Computed values

formula & symmetry & theory & ΔH$_{f}$ [eV/atom] \\
\hline
K$_{2}$Zr$_{2}$O$_{5}$ & Pnna, orthorhombic & r²SCAN+U & -3.1 \\
Li$_{3}$Rh$_{2}$Sn$_{3}$ & Pn$\bar{3}$m, cubic & r2SCAN & -0.5 \\
rubidium cobalt fluoride & P6$_{3}$/mmc, hexagonal & r2SCAN & -2.6 \\
Ba$_{2}$Sr(BO$_{3}$)$_{2}$ & C2/m, monoclinic & r2SCAN & -3.1 \\
Li$_{3}$Sc(BO$_{3}$)$_{2}$ & P2$_{1}$/c, monoclinic & r2SCAN & -2.8 \\
Ti3O2 & R-3c & r2SCAN & -2.3 \\
spinel CuTi$_{2}$S$_{4}$ & - & PBEsol & -1.2 \\
AgAsO$_{2}$ & C2, monoclinic & r2SCAN & -0.9 \\